Calculated properties

When the reaction Sn(CF3COO)4* → Sn vacancy + Sn(CF3COO)4(g) at a top Sn atom (originally bonded to 6 F) on SnF₄(001) slab (lateral cell area of 1.65 nm²) is calculated with rev-vdW-DF2//r2SCAN+rVV10 (remark: not checked against measurements; a state may be metastable), the desorption energy (E_des) of the etch product is 2.17 eV.
When the reaction Ga(CF3COO)2* + F* → Ga vacancy + GaF(CF3COO)2(g) at a top Ga atom (originally bonded to 5 F) on fivefold site on the (01-12) surface of GaF₃ (lateral cell area of 2.01 nm²) is calculated with r2SCAN+rVV10 (remark: not checked against measurements; a state may be metastable), the desorption energy (E_des) of the etch product is 5.58 eV.
When the reaction Mg(tfac)* + F* → Mg vacancy + MgF(tfac)(g) (tfac = trifluoroacetylacetonate) at a top Mg atom (originally bonded to 5 F) on MgF2(110) (1.58 nm² cell) is calculated with ωB97M-V//r2SCAN+rVV10 (remark: not checked against measurements), the desorption energy (E_des) of the etch product is 5.71 eV.
When the reaction Al(tfac)2* + F* → AlF(tfac)2(g) (tfac = trifluoroacetylacetonate) at the added Al atom (originally bonded to 5 F) on α-AlF₃(01-12) + 1 AlF₃ (lateral cell area of 1.92 nm²) is calculated with HSE06-D3(BJ)//r2SCAN+rVV10 (remark: not checked against measurements), the desorption energy (E_des) of the etch product is 3.40 eV.
We ran HSE06-D3(BJ)//r2SCAN+rVV10 on the reaction Ga(SCH3)3* + 3 H* (on O) → Ga vacancy holding 3 H + Ga(SCH3)3(g) at a top Ga atom (originally bonded to 3 O) on clean β-Ga₂O₃(010) (lateral cell area of 1.37 nm²) (remark: not checked against measurements; a state may be metastable; the surface is metastable, as it has a lower form) and found that its desorption energy (E_des) of the etch product is 4.36 eV.
We ran rev-vdW-DF2//r2SCAN+rVV10 on the reaction Zr(tfac)2* + 2 F* → Zr vacancy + ZrF2(tfac)2(g) (tfac = trifluoroacetylacetonate) at a top Zr atom (originally bonded to 6 F; already out on the surface, 6.4 Å from its lattice site) on fluorinated m-ZrO₂(-111), F areal density 18.0 × 10¹⁴ cm⁻² (on a reconstructed surface, cell area 1.33 nm²) (remark: not checked against measurements; crowded by its periodic images; the surface has many rebuilt forms, and lower ones may exist; the surface is metastable, as it has a lower form) and found that its desorption energy (E_des) of the etch product is 2.92 eV.
When the reaction Co(HCOO)2* → Co(HCOO)2(g) at the added Co atom (originally bonded to 3 Co) on Co(0001) surface with an adatom (lateral cell area of 1.31 nm²) is calculated with r2SCAN+rVV10 (remark: not checked against measurements; a state may be metastable), the desorption energy (E_des) of the etch product is 3.68 eV.
When the reaction Zr(acnac)3* + F* → ZrF(acnac)3(g) (acnac = 4-iminopent-2-en-2-olate) at the added Zr atom (originally bonded to 6 F) on β-ZrF4(100) with one added ZrF4 unit (1.54 nm² cell) is calculated with RPBE//r2SCAN+rVV10 (remark: not checked against measurements; a state may be metastable), the desorption energy (E_des) of the etch product is 0.13 eV.
When the reaction Hf(acac)* + 3 F* → Hf vacancy + HfF3(acac)(g) at a top Hf atom (originally bonded to 6 F) on amorphous form of HfOF₂ (lateral cell area of 1.39 nm²) is calculated with r2SCAN+rVV10 (remark: not checked against measurements; one site of one small amorphous model), the desorption energy (E_des) of the etch product is 3.28 eV.
We ran rev-vdW-DF2//r2SCAN+rVV10 on the reaction Pd(CH3CN)2* + 2 Cl* → Pd vacancy + PdCl2(CH3CN)2(g) at a top Pd atom (originally bonded to 4 Cl) on (110) facet of α-PdCl₂ (lateral cell area of 1.55 nm²) (remark: not checked against measurements; a state may be metastable) and found that its desorption energy (E_des) of the etch product is 2.63 eV.
When the reaction Sn(NH3)* + 4 F* → Sn vacancy + SnF4(NH3)(g) at a top Sn atom (originally bonded to 5 O and 1 F) on rutile SnO₂(110) fluorinated to a coverage of 9.3 F atoms/nm² (lateral cell area of 1.29 nm²) is calculated with ωB97M-V//r2SCAN+rVV10 (remark: not checked against measurements; a state may be metastable; sensitive to the slab's thickness), the desorption energy (E_des) of the etch product is 5.72 eV.
We ran HSE06-D3(BJ)//r2SCAN+rVV10 on the reaction Sc(Me2amd)2* + F* → Sc vacancy + ScF(Me2amd)2(g) (Me2amd = N,N'-dimethylacetamidinate) at a top Sc atom (originally bonded to 6 F) on ScF3(100) at its sixfold site (1.62 nm² cell) (remark: not checked against measurements; a state may be metastable; includes a rearrangement of the surface; the vacancy's form may be peculiar to r2SCAN+rVV10) and found that its desorption energy (E_des) of the etch product is 4.65 eV.
When the reaction Hf(OH)2* + 2 F* → Hf vacancy + HfF2(OH)2(g) at a top Hf atom (originally bonded to 6 F) on HfF4(100) (1.52 nm² cell) is calculated with r2SCAN+rVV10 (remark: not checked against measurements), the desorption energy (E_des) of the etch product is 4.19 eV.
We ran RPBE//r2SCAN+rVV10 on the reaction Ba(Me2amd)* + F* → Ba vacancy + BaF(Me2amd)(g) (Me2amd = N,N'-dimethylacetamidinate) at a top Ba atom (originally bonded to 7 F) on BaF₂(111) slab (lateral cell area of 1.48 nm²) (remark: not checked against measurements) and found that its desorption energy (E_des) of the etch product is 3.03 eV.
When the reaction ZnCl* + F* → Zn vacancy + ZnFCl(g) at a top Zn atom (originally bonded to 5 F) on ZnF₂(101) slab (lateral cell area of 1.32 nm²) is calculated with ωB97M-V//r2SCAN+rVV10 (remark: not checked against measurements), the desorption energy (E_des) of the etch product is 3.31 eV.
We ran rev-vdW-DF2//r2SCAN+rVV10 on the reaction Cu(PEt3)2* + Cl* → Cu vacancy + CuCl(PEt3)2(g) at a top Cu atom (originally bonded to 3 Cl) on CuCl(110) slab (lateral cell area of 1.60 nm²) (remark: not checked against measurements; the whole slab distorted, so it may not be the real surface) and found that its desorption energy (E_des) of the etch product is 2.14 eV.
When the reaction PbI* + F* → Pb vacancy + PbFI(g) at a top Pb atom (originally bonded to 7 F) on PbF₂ (β polymorph), (111) surface (lateral cell area of 1.35 nm²) is calculated with RPBE//r2SCAN+rVV10 (remark: not checked against measurements; may include a rearrangement of the surface; the vacancy's form may be peculiar to r2SCAN+rVV10), the desorption energy (E_des) of the etch product is 1.80 eV.
We ran RPBE//r2SCAN+rVV10 on the reaction Cu(tfac)2* → Cu vacancy + Cu(tfac)2(g) (tfac = trifluoroacetylacetonate) at a top Cu atom (originally bonded to 4 Cl) on CuCl₂(001) slab (lateral cell area of 1.67 nm²) (remark: not checked against measurements; a lower magnetic state may exist; a state is an ion pair, not a neutral adsorbed molecule; its electronic state is in doubt) and found that its desorption energy (E_des) of the etch product is -0.52 eV.
When the reaction AlCl3(PEt3)* + 3 H* (on O) → Al vacancy holding 3 H + AlCl3(PEt3)(g) at a top Al atom (originally bonded to 3 O) on bare α-Al2O3(0001) (1.37 nm² cell) is calculated with HSE06-D3(BJ)//r2SCAN+rVV10 (remark: not checked against measurements; a state may be metastable), the desorption energy (E_des) of the etch product is 3.29 eV.
We ran r2SCAN+rVV10 on the reaction La(PEt3)2* + 3 Cl* → La vacancy + LaCl3(PEt3)2(g) at a top La atom (originally bonded to 8 Cl) on LaCl3(10-10) (1.96 nm² cell) (remark: not checked against measurements; a state may be metastable) and found that its desorption energy (E_des) of the etch product is 4.26 eV.
We ran rev-vdW-DF2//r2SCAN+rVV10 on the reaction In(CH3CN)2* + 3 F* → In vacancy + InF3(CH3CN)2(g) at a top In atom (originally bonded to 6 F) on InF3(01-12) (1.17 nm² cell) (remark: not checked against measurements; a state may be metastable) and found that its desorption energy (E_des) of the etch product is 3.53 eV.
When the reaction Ge(acac)4* + 4 H* (on O) → Ge vacancy holding 4 H + Ge(acac)4(g) at a top Ge atom (originally bonded to 5 O) on (110)-oriented rutile GeO₂ with a bare surface (lateral cell area of 1.43 nm²) is calculated with HSE06-D3(BJ)//r2SCAN+rVV10 (remark: not checked against measurements; crowded by its periodic images; sensitive to the slab's thickness), the desorption energy (E_des) of the etch product is 3.36 eV.
We ran HSE06-D3(BJ)//r2SCAN+rVV10 on the reaction NiI* + Cl* → NiClI(g) at the added Ni atom (originally bonded to 4 Cl) on NiCl₂(10-14) surface with one added formula unit of NiCl₂ (lateral cell area of 1.44 nm²) (remark: not checked against measurements) and found that its desorption energy (E_des) of the etch product is 1.60 eV.